Crystal, Symmetry, System, Functional, net magnetization [μB/atom]
CuO₄Zn₃, "P3m1, #156", -, PBEsol, 0.05
CoNiSi₂, "P4/mmm, #123", constrained to the CoPtSi₂ lattice, PBEsol, 0.10